Crystal, Symmetry, System, Method, Remark, Surface energy γ [J/m2], measured
hexagonal HfWN2, No. 187, "(11-20)-oriented surface, 5.8 Å film", PET-OMat-S (machine-learned potential), -, 1.93, -
trigonal HgMg3S2Se2, No. 156, "(11-20)-oriented surface, 4.1 Å film", LDA, doubtful: it includes the strain energy of another functional's geometry, 0.44, -
LiF, -, "(001)-oriented surface, 17.6 Å film", PBE, doubtful: it includes the strain energy of another functional's geometry, 0.17, LiF (Fm-3m): surface energy 0.34 J/m² (single crystal)
cubic LiBeIrCu, No. 216, "(110)-oriented surface, 3.9 Å film", r2SCAN, doubtful: it includes the strain energy of another functional's geometry, 1.34, -
anti-CdI2-type Ti2O, P-3m1, "(11-20) surface, 7.4 Å film", PBEsol, -, 2.37, -
D0a TaNi3, -, "(100)-oriented surface, 6.4 Å film", EAM (force field), -, 2.04, -
PdNiSi2, P21, "(100) surface, 9.1 Å film", WC, doubtful: it includes the strain energy of another functional's geometry, 1.33, -
tetragonal MgTaNbO6, No. 113, "(100)-oriented surface, 7.1 Å film", PET-OMat-S (machine-learned potential), -, 0.91, -